First-principles data

* a-InGaZnO<sub>4</sub> (6.9 OH/nm²), W atom (in C8H19N2OW; bonded to 2 N and O, and to 2 O of the surface) of the adsorbed product of the step O-W(NtBu)2(NMe2)* + H2O → O-W(NtBu)2(OH)* + HNMe2 (earlier: W(NtBu)2(NMe2)2 binds at O-H and loses NMe2 as HNMe2), adsorbed at a surface density of 0.86 × 10¹⁴ per cm²: r²SCAN ΔSCF on r²SCAN+rVV10 geometries (remark: not checked against measurements; one small patch, and a learned potential made the glass; the surface is metastable, as it has a lower form; the product may have lower forms; less sure for a transition metal in a compound) core-level W 4f7/2 binding-energy shift (relative to W bonded to 4 N in gaseous W(NtBu)2(NMe2)2) 0.83 eV, initial-state part of the W 4f7/2 shift (relative to W bonded to 4 N in gaseous W(NtBu)2(NMe2)2) 1.64 eV, final-state (screening) part of the W 4f7/2 shift (relative to W bonded to 4 N in gaseous W(NtBu)2(NMe2)2) -0.81 eV